| compound | symmetry | system | theory | total energy with respect to the P3m1 structure [meV per atom] |
|---|---|---|---|---|
| 2H-silicon carbide | #186 | started as wurtzite | PET-OMAD-S+D3(BJ) (machine-learned potential) | 3.84 |
| zinc-blende SiGe | F-43m | - | PBE | -9.30 |
| zinc-blende ZnS | F-43m | - | PBEsol | -0.69 |
| Zn2SSe | R3m | - | Stillinger-Weber (force field) | 2.23 |